Computed values

ReSSe in P-3m1 by PBE+D3(BJ) => atomic volume 17.8 Å³/atom
TaSnS<sub>3</sub>Se, 2D sheet by rSCAN => E<sub>vac</sub> − E<sub>F</sub> 5.41 eV